Simulation summary

With r²SCAN molecular dynamics, we obtain for a recoiling N atom in GaN (P63mc) (wurtzite structure, bonded to 4 Ga, 192-atom cell at 0 K, kicked along [-1 0.57 0.43 0.55], 33° from pointing at a bonded neighbour, on a line that passes 1.1 Å from the Ga atom 1.6 Å ahead) (remark: not checked against measurements) a TDE for any surviving defect of 16.4 eV and a threshold displacement energy for Frenkel pair formation (not necessarily involving the struck atom) of 16.4 eV.
Calculations on the Al primary knock-on atom (PKA) in AlAs (aluminum arsenide) (F-43m, #216) (4-fold coordinated by As, 144 atoms in the cell, 0 K, knock-on direction ≈3° from [111] and 3° from an outward bond vector, As atom 2.5 Å ahead and 0.1 Å off that line) with r²SCAN molecular dynamics (remark: not checked against measurements) yield a TDE for any surviving defect of 23.7 eV and a threshold displacement energy for Frenkel pair formation (not necessarily involving the struck atom) of 23.7 eV.
Calculations on the B primary knock-on atom (PKA) in BN (boron nitride) (F-43m, #216) (4-fold coordinated by N, 184 atoms in the cell, 0 K, knock-on direction ≈3° from [-1-1-1] and 68° from an outward bond vector, N atom 4.7 Å ahead and 0.2 Å off that line) with r²SCAN molecular dynamics (remark: not checked against measurements) yield a TDE for any surviving defect of 59.0 eV and a threshold displacement energy for Frenkel pair formation (not necessarily involving the struck atom) of 59.0 eV.